Calculated properties

Calculations on the reaction CF3COOH → O2CCF3* + H* on amorphous HfO2 with 6.7 OH per nm² (1.19 nm² cell, gas at 10 Pa) with transition-state theory on rev-vdW-DF2//r²SCAN+rVV10 (remark: this method missed its lab check on sticking probabilities; no saddle was found; one patch of a glass that a learned potential made; other bonds change too; the product can fall back, so it assumes a further step that takes 1 s) yield a log10 of the net rate per site in s⁻¹ at 150 °C, for this reaction in the absence of competing ones of 3.7, a log10 of the net rate per site in s⁻¹ at 250 °C, for this reaction in the absence of competing ones of 0.4, a log10 of the net rate per site in s⁻¹ at 350 °C, for this reaction in the absence of competing ones of -1.9 and a log10 of the net rate per site in s⁻¹ at 450 °C, for this reaction in the absence of competing ones of -3.6. Calculations on the reaction [C2H3O2]* + Ru(tmm)(CO)3 → [C2H3O2]Ru(tmm)(CO)2* + CO (Ru(tmm)(CO)3 = tricarbonyl(trimethylenemethane)ruthenium) at a full inhibitor layer of acetic acid (bound by AcOH + OH* → C2H3O2* + H2O; 3.9 per nm²) on non-crystalline Ta2O5 with 4.7 surface OH groups per square nanometer (10 Pa gas pressure, 1.27 nm² cell) with transition-state theory on HSE06-D3(BJ)//r²SCAN+rVV10 (remark: not checked against measurements; from a constrained structure, not a true saddle; one patch of a glass that a learned potential made; the slab has a lower form; with estimated vibrations) yield a log10 of the net rate per site in s⁻¹ at 150 °C, for this reaction in the absence of competing ones of -14.4, a log10 of the net rate per site in s⁻¹ at 250 °C, for this reaction in the absence of competing ones of -11.8 and a log10 of the net rate per site in s⁻¹ at 350 °C, for this reaction in the absence of competing ones of -10.0. Calculations on the reaction HfCp(NMe2)3 → C11H22HfN3* + H* (by C-H scission; HfCp(NMe2)3 = (cyclopentadienyl)tris(dimethylamido)hafnium) at a full inhibitor layer of ethanethiol (bound by EtSH → C2H5S* + ½ H2; 6.3 per nm²), less one molecule per cell, on clean (0001) facet of Ru (10 Pa gas pressure, 1.57 nm² cell) with transition-state theory on rev-vdW-DF2//r²SCAN+rVV10 (remark: not checked against measurements; an unconfirmed saddle; assumes that the H is carried off; other bonds change too; the inhibitors move aside, over an unknown barrier; with estimated vibrations) yield a log10 of the net rate per site in s⁻¹ at 150 °C, for this reaction in the absence of competing ones of -23.0, a log10 of the net rate per site in s⁻¹ at 250 °C, for this reaction in the absence of competing ones of -19.9 and a log10 of the net rate per site in s⁻¹ at 350 °C, for this reaction in the absence of competing ones of -17.8. With transition-state theory on optB88-vdW//r²SCAN+rVV10, we obtain for the reaction RuO4 → RuO4* (in which the surface's Si-N bond parts) at a full inhibitor layer of butylamine (bound by BuNH2 → C4H11N*; 1.7 per nm²), less one molecule per cell, on amorphous Si3N4 with 4.3 NH2 and 4.3 NH per nm² (1.16 nm² cell, gas at 10 Pa) (remark: not checked against measurements; a lower path may exist; from a constrained structure, not a true saddle; its edge-sharing tetrahedra may be unusually reactive; one patch of a glass that a learned potential made; other bonds change too; the adsorbed precursor is ionized, so this holds only at about one per cell; the slab has a lower form; with estimated vibrations) a log10 of the net rate per site in s⁻¹ at 150 °C, for this reaction in the absence of competing ones of -19.4, a log10 of the net rate per site in s⁻¹ at 250 °C, for this reaction in the absence of competing ones of -15.3 and a log10 of the net rate per site in s⁻¹ at 350 °C, for this reaction in the absence of competing ones of -12.7. With transition-state theory on ωB97M-V//r²SCAN+rVV10, we obtain for the reaction O-H* + Ru(EtCp)2 → O-Ru(EtCp)* + EtCpH (Ru(EtCp)2 = bis(ethylcyclopentadienyl)ruthenium) at a full inhibitor layer of (3-aminopropyl)triethoxysilane (bound by APTES + H* → SiC7H18NO2* + C2H6O; 1.4 per nm²) on non-crystalline SiO2 with 4.1 surface OH groups per square nanometer (10 Pa gas pressure, 1.45 nm² cell) (remark: not checked against measurements; an unconfirmed saddle; one patch of a glass that a learned potential made; the separated products may be too high; the slab has a lower form; with estimated vibrations) a log10 of the net rate per site in s⁻¹ at 150 °C, for this reaction in the absence of competing ones of -27.5, a log10 of the net rate per site in s⁻¹ at 250 °C, for this reaction in the absence of competing ones of -22.9 and a log10 of the net rate per site in s⁻¹ at 350 °C, for this reaction in the absence of competing ones of -19.7. With transition-state theory on rev-vdW-DF2//r²SCAN+rVV10, we obtain for the reaction O-H* + SiMe2(tBu)(NMe2) → O-SiMe2(tBu)* + HNMe2 (SiMe2(tBu)(NMe2) = (tert-butyl)(dimethylamino)dimethylsilane) on non-crystalline Al2O3 with 7.2 surface OH groups per square nanometer (10 Pa gas pressure, 1.11 nm² cell) (remark: this method missed its lab check on sticking probabilities; one patch of a glass that a learned potential made; the saddle may be that of another motion; the slab has a lower form) a log10 of the net rate per site in s⁻¹ at 150 °C, for this reaction in the absence of competing ones of -8.6, a log10 of the net rate per site in s⁻¹ at 250 °C, for this reaction in the absence of competing ones of -7.7, a log10 of the net rate per site in s⁻¹ at 350 °C, for this reaction in the absence of competing ones of -7.1 and a log10 of the net rate per site in s⁻¹ at 450 °C, for this reaction in the absence of competing ones of -6.7. Calculations on the reaction [C2H5O]* + Hf(NEtMe)4 → NEtMe* + [C2H5O]Hf(NEtMe)3 (Hf(NEtMe)4 = tetrakis(ethylmethylamido)hafnium) at a full inhibitor layer of ethanol (bound by EtOH → C2H5O* + ½ H2; 6.7 per nm²) on bare W(110) (1.48 nm² cell, gas at 10 Pa) with transition-state theory on optB88-vdW//r²SCAN+rVV10 (remark: not checked against measurements; a structure isn't fully relaxed; an inhibitor lifts off the surface, over an unknown barrier; from a constrained structure, not a true saddle; the final products' energy is unknown; with estimated vibrations) yield a log10 of the net rate per site in s⁻¹ at 150 °C, for this reaction in the absence of competing ones of -54.0, a log10 of the net rate per site in s⁻¹ at 250 °C, for this reaction in the absence of competing ones of -45.1 and a log10 of the net rate per site in s⁻¹ at 350 °C, for this reaction in the absence of competing ones of -39.0. With transition-state theory on r²SCAN+rVV10, we obtain for the reaction HfCp(NMe2)3 → C11H22HfN3* + H* (by C-H scission; HfCp(NMe2)3 = (cyclopentadienyl)tris(dimethylamido)hafnium) at a full inhibitor layer of CF3COOH (bound by CF3COOH → C2O2F3* + ½ H2; 6.1 per nm²), less one molecule per cell, on clean (111) facet of Cu (10 Pa gas pressure, 1.48 nm² cell) (remark: not checked against measurements; a product has no bond to the surface, and might desorb; an unconfirmed saddle; assumes that the H is carried off; the adsorbed precursor is ionized, so this holds only at about one per cell; the inhibitors move aside, over an unknown barrier; with estimated vibrations) a log10 of the net rate per site in s⁻¹ at 150 °C, for this reaction in the absence of competing ones of -0.8, a log10 of the net rate per site in s⁻¹ at 250 °C, for this reaction in the absence of competing ones of -1.1 and a log10 of the net rate per site in s⁻¹ at 350 °C, for this reaction in the absence of competing ones of -1.3. With transition-state theory on r²SCAN+rVV10, we obtain for the reaction MoCp2H2 → C10H11Mo* + H* (by C-H scission, with further changes of bonds; MoCp2H2 = bis(cyclopentadienyl)dihydridomolybdenum) on clean C54-TiSi2(001) (10 Pa gas pressure, 1.57 nm² cell) (remark: this method missed its lab check on sticking probabilities; a higher saddle may lie on the way; assumes that the H is carried off; other bonds change too; the adsorbed molecule has a nearly broken bond; the slab has a lower form; with estimated vibrations) a log10 of the net rate per site in s⁻¹ at 150 °C, for this reaction in the absence of competing ones of 4.2, a log10 of the net rate per site in s⁻¹ at 250 °C, for this reaction in the absence of competing ones of 4.2, a log10 of the net rate per site in s⁻¹ at 350 °C, for this reaction in the absence of competing ones of 4.1 and a log10 of the net rate per site in s⁻¹ at 450 °C, for this reaction in the absence of competing ones of 4.1. Calculations on the reaction Ru(PhEt)(Et-chd) → Ru(PhEt)* + Et-chd* (Ru(PhEt)(Et-chd) = (1-ethyl-1,4-cyclohexadiene)(ethylbenzene)ruthenium) at a full inhibitor layer of trimethoxy(propyl)silane (bound by Si(nPr)(OMe)3 → SiC5H13O2* + CH3O*; 1.7 per nm²), less one molecule per cell, on clean TiN(100) (10 Pa gas pressure, 1.78 nm² cell) with transition-state theory on rev-vdW-DF2//r²SCAN+rVV10 (remark: not checked against measurements; a by-product's leaving isn't counted; from a constrained structure, not a true saddle; the top may be a constrained point on the way into the layer; with estimated vibrations) yield a log10 of the net rate per site in s⁻¹ at 150 °C, for this reaction in the absence of competing ones of -4.4, a log10 of the net rate per site in s⁻¹ at 250 °C, for this reaction in the absence of competing ones of -3.5 and a log10 of the net rate per site in s⁻¹ at 350 °C, for this reaction in the absence of competing ones of -2.8.